Compound; Method; Remark; Substitutional manganese energy relative to the most stable manganese state there [eV]; Energy of substitutional Mn paired with an Rh-site vacancy, relative to the lowest-energy Mn state there [eV]
Mn diffusion in bulk fcc Rh; r2SCAN; this method missed its lab check; 0.00; 1.77